First-principles data

r2SCAN+rVV10 run on bare Co(0001), (2,4-dimethylpentadienyl)(ethylcyclopentadienyl)ruthenium adsorbed, 0.84 nm² cell (remark: a lower, reacted state exists) finished: nearest-neighbor distance from the molecule's H to surface Co = 2.11 Å, percentage elongation of the most stretched Ru-C bond of the adsorbate = 3 %, Bader charge of the adsorbate = 0.00 e